DFT results

We ran r2SCANh on Ag8InGa7Se8S8 [P1, no. 1] and found that its calculated band gap with spin-orbit coupling is 1.74 eV, its density is 5.22 g/cm³ and its energy above competing phases is 8 meV/atom.

When Ba8BiRh7F40 [P-1] is calculated with HSE06, the calculated band gap with spin-orbit coupling is 3.12 eV.

When Mg11Cd4ZnTe16 [I-42m] is calculated with HSEsol, the calculated band gap with spin-orbit coupling is 2.33 eV, the density is 4.43 g/cm³ and the energy above competing phases is 5 meV/atom.

We ran HSE06 on Lu15BiZr16O56 [C2] and found that its calculated band gap with spin-orbit coupling is 4.42 eV.

When TiBe8Si7As4P12 [P1] is calculated with HSE06, the calculated band gap with spin-orbit coupling is 1.69 eV, the density is 2.96 g/cm³ and the energy above competing phases is 65 meV/atom.

When PbMg8Hg8Cd15Se32 [P-4, no. 81] is calculated with HSEsol, the calculated band gap with spin-orbit coupling is 0.99 eV, the density is 5.80 g/cm³ and the energy above competing phases is 26 meV/atom.

We ran r2SCANh on Zn32O15Se16S [I-4, no. 82] and found that its calculated band gap with spin-orbit coupling is 1.65 eV, its density is 5.66 g/cm³ and its energy above competing phases is 107 meV/atom.

When Zn15Be16SnTe32 [I-4m2, no. 119] is calculated with HSEsol, the calculated band gap with spin-orbit coupling is 1.40 eV, the density is 5.48 g/cm³ and the energy above competing phases is 51 meV/atom.